We ran PBE0-D3(BJ)//ωB97X-D3(BJ) on the EI fragmentation pathway RuO + e⁻ → Ru⁺ + O + 2e⁻ (gas phase) (remark: not checked against measurements; includes a large, rough spin-orbit shift; an atom's spin-orbit lowering may be too small) and found that its thermochemical threshold at 0 K is 11.98 eV.
When the gas-phase reaction CH3CH(CH3)NC(CH3)NC(CH3)CH3 → CH3C(CH3)NC(CH3)NH + CH3CHCH2 is calculated with ωB97M-V//PBE0-D3(BJ) (remark: not checked against measurements), the heat of reaction, ΔH, at 298 K is 81.1 kJ mol⁻¹.
When the gas-phase dissociation Hf(OiPr)2 → Hf(OiPr) + OiPr is calculated with ωB97M-V//ωB97X-D3(BJ) (remark: not checked against measurements), the bond dissociation energy at 0 K is 5.22 eV.
When the dissociation of adsorbed CHNH2 into adsorbed NH2 and CH on Ni/Si-terminated NiSi(010) (lattice parameters b < a < c) is calculated with harmonic transition-state theory on RPBE//rev-vdW-DF2, the log10 of the forward rate coefficient in s⁻¹ at 200 °C is 4.1, the log10 of the forward rate coefficient in s⁻¹ at 300 °C is 5.8, the log10 of the forward rate coefficient in s⁻¹ at 400 °C is 7.0 and the log10(k_rev/s⁻¹) at 300 °C, per site at unit coverages is 0.4.
When an F atom (in CF; bonded to C) of reacted CF2 (split into CF (on Ga and O) and F (on Ga and Zn)) on bare, unpassivated amorphous InGaZnO4 (coverage 0.86 per nm²) is calculated with r2SCAN ΔSCF on r2SCAN+rVV10 geometries (remark: not checked against measurements; one small patch, and a learned potential made the glass; other products may be lower), the F 1s CLS in the initial-state approximation, relative to F bonded to C in isolated CF2 molecules is 0.43 eV.
We ran harmonic transition-state theory on optB88-vdW//rev-vdW-DF2 on dissociation of adsorbed Al(CH3)3Cl into Al(CH3)3* and Cl* on Al-terminated RuAl(100) (remark: the same calculation in rev-vdW-DF2 missed its lab check on barriers) and found that its log10(k_rev/s⁻¹) at 300 °C, per site at unit coverages is 10.8.
When fcc rhodium(001) / fcc iridium(001) (listed from the bottom up, strained by up to 0.6%, close-packed rows parallel) is calculated with PBEsol + Landauer transport (remark: the same calculation in r2SCAN missed its lab check; an idealized interface), the specific resistance is 0.0625 fΩ m², the mean reflection coefficient for electrons arriving from the bottom Rh layer is 16.8 %, the average probability that an electron coming from the upper Ir is reflected is 7.31 % and the Landauer conductance per unit cross-sectional area is 1.928 ×10¹⁵ S/m².
When a Zn atom (bonded to 5 O; 2.88 Å from the defect) at interstitial H (charge -1; as H on metal; nearest metals Zn at 1.7 Å, Zn at 1.8 Å, Zn at 2.2 Å, Zn at 2.7 Å and Zn at 2.9 Å) in amorphous In-Ga-Zn-O (In:Ga:Zn = 1:1:4) is calculated with r²SCAN (remark: such values missed their lab check; a learned potential made the glass; usually not the lowest form at this charge), the C_Q(⁶⁷Zn) is -17.1 MHz and the electric-field-gradient (EFG) asymmetry η is 0.30.
We ran r2SCAN+rVV10 on antipolar orthorhombic (Pbca) ZrO2 with Ni on 6.25% of the cation sites and compensating vacancies on 3.12% of the O sites (stress-free, one quasi-random Zr30Ni2O62 cell) and found that its average QTAIM atomic charge of Ni is 1.29 e, its average QTAIM atomic charge of Zr is 2.68 e and its average QTAIM atomic charge of O is -1.34 e.
When the vapor-phase ligand metathesis of Al(CH3)2Cl with SiCl4 giving Al(CH3)Cl2 and SiCl3CH3 is calculated with transition-state theory with Eckart tunneling on ωB97M-V//ωB97X-D3(BJ) (remark: not checked against measurements), the log10(k∞/cm³ molecule⁻¹ s⁻¹) at 100 °C is -28.4, the log10(k∞/cm³ molecule⁻¹ s⁻¹) at 200 °C is -25.6, the log10(k∞/cm³ molecule⁻¹ s⁻¹) at 300 °C is -23.8 and the log10(k∞/cm³ molecule⁻¹ s⁻¹) at 400 °C is -22.6.
We ran ωB97X-D3(BJ) on gaseous YCp2 (name: bis(cyclopentadienyl)yttrium) and found that its ZPVE is 4.590 eV.
When TiF4 adsorbed on α-cristobalite SiO2(101) with a mixed termination of 2.4 trimethylsiloxy and 2.4 OH nm⁻² (coverage 0.61 per nm², intact) is calculated with r2SCAN+rVV10 (remark: not checked against measurements; distant slab atoms move, so it may depend on the cell's size; one of several forms of this termination), the adsorbate binding energy Eb (more negative = stronger binding) is -0.86 eV.
When the reaction Hf* + 4 F* + Sn(acac)2(g) → Hf vacancy + HfF3(acac)(g) + SnF(acac)(g) at a top Hf atom (originally bonded to 6 F) on HfF4 surface with (100) orientation (1.52 nm² cell) is calculated with rev-vdW-DF2//r2SCAN+rVV10 (remark: r2SCAN+rVV10 missed its lab check on which materials etch), the energy change of the overall reaction per etched atom is 2.25 eV.
When an In atom (bonded to 4 O; 3.25 Å from the defect) at interstitial H (charge -1; as a hydroxyl; nearest metals Zn at 2.5 Å, In at 2.6 Å, Zn at 2.6 Å, Zn at 2.9 Å and Zn at 3.0 Å) in amorphous In-Ga-Zn oxide (In:Ga:Zn = 1:1:2) is calculated with r²SCAN (remark: such values missed their lab check, which had only other elements; a learned potential made the glass; it may ionize in a larger cell; metals trap two of the electrons, and in HSE06 such forms are almost never as stable as charge +1; includes a lasting rearrangement of the glass), the ¹¹⁵In nuclear quadrupole coupling constant (C_Q) is -236 MHz and the electric-field-gradient (EFG) asymmetry η is 0.14.
When the reaction Ru(cymene)(chd) → C16H21Ru* + H* (by C-H scission; Ru(cymene)(chd) = (1,3-cyclohexadiene)(p-cymene)ruthenium) at a full inhibitor layer of bis(dimethylamino)dimethylsilane (bound by SiMe2(NMe2)2 → SiC6H17N2* + ½ H2; 1.9 per nm²), less one molecule per cell, on bare Ru(0001) surface (1.57 nm² cell, gas at 10 Pa) is calculated with transition-state theory on rev-vdW-DF2//r2SCAN+rVV10 (remark: not checked against measurements; a spectator ligand has slipped on or left its metal; from a constrained structure, not a true saddle; the top may be a constrained point on the way into the layer; with estimated vibrations), the log10(k_rev/s⁻¹) at 250 °C is -0.4.
We ran r2SCAN ΔSCF on r2SCAN+rVV10 geometries on a C atom (bonded to H, 2 C and Mg; one of 6 alike) of intact adsorbed MgCp2 on OH-terminated amorphous HfO2 (6.7 OH nm⁻²) (coverage 0.84 per nm²) (remark: not checked against measurements; one small patch, and a learned potential made the glass; partly dissociated, with a bond stretched by over 18%) and found that its ΔEB(C 1s) relative to C bound to H, 2 C and Mg in the free Mg(C5H5)2 molecule is -1.95 eV, its initial-state part of the C 1s shift (relative to C bonded to H, 2 C and Mg in gaseous MgCp2) is -0.97 eV and its final-state (screening) part of the C 1s shift (relative to C bonded to H, 2 C and Mg in gaseous MgCp2) is -0.98 eV.